Computed values

Rh<sub>21</sub>NiPt<sub>2</sub> (Immm) by r²SCAN => energy of formation 0.00 eV/atom
Ni5AuIn2 (I4/mmm) by PBEsol (remark: without LO-TO splitting) => top optical phonon 260 cm-1
ScVCr<sub>2</sub>O<sub>6</sub> (R3) by MS-PBEl (remark: not the ground state; doubtful) => mean electron mass 9.03 m_e
monoclinic double perovskite Sr<sub>2</sub>CrSbO<sub>6</sub> (C2/m), spins parallel by mBEEF => net moment 0.30 μB/atom
Cr<sub>2</sub>NiSn<sub>3</sub> (Cmmm) by PET-OMat-S (machine-learned potential) => volume 19.0 Å³/atom
WSeBr<sub>2</sub>I<sub>2</sub> (P1) by rev-vdW-DF2 (remark: doubtful) => mean electron mass 1.58 m_e
Pt<sub>7</sub>Ni (Fm-3m), -3% uniaxial strain along [111], other dimensions held by PBEsol => mean distance to the nearest neighbour 2.687 Å, shortest distance from Pt to its first shell of neighbours 2.687 Å, longest distance from Pt to its first shell of neighbours 2.741 Å
Pd<sub>5</sub>Ag<sub>2</sub>As (I4/mmm), -2.25% biaxial strain in the (110) plane by PBEsol => volume 15.0 Å³/atom
TlCaSbCl<sub>6</sub> (P312), on the lattice of CsCaSbCl6 by PBEsol => hole mass (harmonic mean over directions) 1.931 m_e
MoGe<sub>2</sub> (P6<sub>2</sub>22), -0.75% biaxial strain in the (0001) plane by vdW-DF3-opt2 => theoretical band gap 0.00 eV; vs expt.: unstrained MoGe2 (phase not stated): band gap = 0 eV (metallic, no gap)
Co3Ni4 (C2/m) by PBEsol => volume 10.4 Å³/atom
Na2PbI4 (P2/m) by SCAN+rVV10 (remark: doubtful: it includes the strain energy of another functional's geometry) => energy relative to the Cmmm order 38.30 meV/atom
Ta<sub>5</sub>W<sub>3</sub>N<sub>6</sub> (C2/m) by r²SCAN => density 16.00 g/cm³, mean distance to the nearest neighbour 2.136 Å, lattice constant a 6.141 Å, lattice constant b 8.463 Å, lattice constant c 6.150 Å, β of the conventional cell 90.13 °
La<sub>2</sub>LuNi<sub>9</sub> (R-3m) by SevenNet-0 (machine-learned potential) => lowest optical phonon at the zone centre (negative if imaginary) 59.10 cm⁻¹
PdPt<sub>2</sub>NiGe<sub>2</sub> (P3m1), at 1.5 GPa by r²SCAN => lattice constant a 4.001 Å, lattice constant c 6.465 Å, density 12.98 g/cm³, mean distance to the nearest neighbour 2.447 Å, shortest distance from Ni to its first shell of neighbours 2.380 Å, longest distance from Ni to its first shell of neighbours 2.761 Å
C<sub>6</sub>H<sub>2</sub>Cl<sub>2</sub>O<sub>4</sub> (P2<sub>1</sub>/c), -2% biaxial strain in the (001) plane by HSE06+D3 => theoretical smallest direct gap 2.011 eV, energy relative to the unstrained cell 1.044 meV/atom, mean in-plane stress, positive in tension -0.462 GPa